1. Cu2FeAl (Fm-3m): AM05 (remark: not the ground state) computed band gap 0.00 eV
2. MgSn2Sb2 (R-3m), constrained to the MgSn2As2 lattice: DFT (PBEsol) single-crystal elastic constant C33 110.4 GPa, single-crystal elastic constant C44 63.71 GPa, ν_H 0.338, v_L (polycrystal) 4.444 km s⁻¹, aggregate shear-wave velocity V_S 2.201 km s⁻¹, θ_D from elastic constants 256.4 K
3. NbNiGe (Pnma), -2% biaxial strain in the (001) plane: r2SCAN meta-GGA longest Nb–neighbour distance in the first coordination sphere 3.569 Å, lattice strain Δd/d_0 of the (001) planes 2.009 %
4. Ti2NiLi5 (I4/mmm): DFT-LDA (remark: doubtful: it includes the strain energy of another functional's geometry) formation energy per atom 0.27 eV per atom
5. C18H12P4 (P-1), 3 GPa: r2SCAN+D3(BJ) volume 10.3 Å³/atom
6. LiSc2BiO6 (R3), biaxially strained by -2.25% in the (0001) plane: AM05 directionally averaged hole effective mass (harmonic mean) 1.765 m_0
7. Hg4ZnSeTe4 (R3m), +0.5% uniaxial strain along [0001]: r2SCAN meta-GGA average Poisson strain -0.147 %
8. RuAlO3 (R-3): SevenNet-0 (machine-learned potential) minimum optical phonon frequency ω_min at the Γ point (imaginary modes negative) -103.7 cm⁻¹
9. ZrGaAl2 (P4/mmm): vdW-DF2 θ_D from elastic constants 347.2 K
10. SnPtS4 (I41md), constrained to the TiPtS4 lattice: DFT (PBEsol) DOS near E_F (about ±0.4 eV) 0.501 states/eV per atom
11. BaZrGeO5 (C2/c): r2SCAN+rVV10 strong optical absorption onset E_onset at 10 μm⁻¹ 5.253 eV, reflectivity at 589 nm 10.71 %, refractive index at 589 nm 1.973, extinction coefficient at 589 nm 0.000, refractive index at 193 nm 2.254, extinction coefficient at 193 nm 1.066
12. Cd3Mg2Se4Te (Imm2): evGW0@PBEsol computed minimum direct energy gap 1.736 eV
13. In5GaAlN7 (R3m), -1.5% strain along [0001], no Poisson relaxation: r2SCAN meta-GGA (remark: doubtful) directionally averaged hole effective mass (harmonic mean) 0.672 m_0
14. Hg5Sn3 (P4/mmm): DFT (PBEsol) (remark: doubtful) DOS near E_F (about ±0.2 eV) 0.396 states/eV per atom
15. Pd3In2Sn3 (R-3m): PET-OMAD-S (machine-learned potential) formation energy per atom -0.20 eV per atom
16. SiCl3 (R-3), -2.4% biaxial strain in (0001), no Poisson relaxation: r2SCAN+rVV10 directionally averaged hole effective mass (harmonic mean) 2.652 m_0
17. Mn2Ir3Zn (P4/mmm): DFT-LDA (remark: not the ground state) magnetic moment per atom 0.10 μ_B/atom
18. Zr3As (I-4), constrained to the Zr3Sb lattice: r2SCAN meta-GGA DOS near E_F (about ±0.4 eV) 0.779 states/eV per atom
19. LiCa4TaNb2O12 (I4/mmm): HSE06 hybrid DFT ρ 4.850 g cm⁻³, nearest-neighbor distance averaged over all atoms 2.109 Å, a 7.917 Å, length of lattice vector c 7.931 Å, mean distance between the calcium site and the 12 closest atoms 2.801 Å
20. Cd2MgSe3 (Immm): M08-SO computed minimum direct energy gap 2.997 eV
21. IrCo4 (I4/m): TASK DOS near E_F (about ±0.2 eV) 0.898 states/eV per atom, spin polarization P close to the Fermi level -72.13 %, maximum local spin moment 1.925 μB
22. ErAgSi (P-62m): DFT (PBEsol) volume 19.2 Å³/atom
23. K3CeSb2S8 (P21/c): DFT (PBEsol) magnetic moment per atom 0.07 μ_B/atom
24. MnPdNi (C2/m), at 7.5 GPa: r2SCAN meta-GGA DOS near E_F (about ±0.2 eV) 0.494 states/eV per atom, spin polarization P close to the Fermi level -44.71 %, maximum local spin moment 3.849 μB